ZrWTi2C4 (R-3m), -1.5% biaxial strain in the (0001) plane; PBEsol; lattice strain perpendicular to the (0001) planes: 1.011 %
Zn3InAlO6 (R3m), -2% biaxial strain parallel to (0001); PBEsol; lattice strain perpendicular to the (0001) planes: 1.704 %